Calculated properties

## KLaZnS₃ in Pnma
r2SCAN shifted to the HSE06 gap results
refractive index at 589 nm for light polarized along a: 2.38
refractive index along the b axis at 589 nm: 2.39
refractive index n in the crystallographic c direction at λ = 589 nm: 2.34

## K3LaPr2Te6 in C2/m
r2SCAN+rVV10 shifted to the HSE06 gap results
remark: 4f levels left out
calculated optical absorption onset relative to Eg: 0.67 eV
direct absorption onset at α = 10 μm⁻¹: 2.79 eV
direct absorption coefficient at 589 nm: 0.00 per μm
ideal solar conversion efficiency of a 0.5 micron thick PV cell without phonon-assisted absorption: 6.9 %

## huntite-type YFe₃(BO₃)₄ in R32
r2SCAN+U shifted to the HSE06 gap results
long-wavelength refractive index: 1.92
high-frequency dielectric constant ε∞: 3.68
index of refraction at 589 nm: 1.97
long-wavelength birefringence: 0.077
birefringence at 589 nm: 0.085
Vd: 23

## Ba2PdPtO6 in P-3m1
HSE06 results
calculated minimum direct band gap: 3.07 eV
calculated Eg (with SOC): 2.76 eV
calculated Eg^dir (with SOC): 3.00 eV

## Ca₂PdCu₃Ga₄ in P4̄m2
r²SCAN results
absolute value of the nuclear quadrupole coupling constant of palladium: 16.9 MHz
highest nuclear quadrupole resonance frequency of palladium: 5.06 MHz

## Ca3AuSn2 in P4/mmm
r²SCAN results
Ca 3d PDOS at EF (states/eV/Ca atom): 0.35
Au 5d PDOS at EF (states/eV/Au atom): 0.041
Sn 5s PDOS at EF (states/eV/Sn atom): 0.060
Sn 5p PDOS at EF (states/eV/Sn atom): 0.47

## Hf4AgAu in P4/mmm
r²SCAN results
R(450 nm): 51 %
R(550 nm): 50 %
R(633 nm): 52 %
R(650 nm): 54 %

## Mn₃O₄ in Pbcm
r2SCAN+U results
largest spin magnetic moment in an atom-centered sphere: 4.21 μB
stabilization energy of the best altermagnetic state over the best competing magnetic state: -15 meV per magnetic atom
observed: Mn3O4 (hausmannite, I41/amd): ordered moment = 3.17 μB (for Mn, 29 K, octahedral B' site)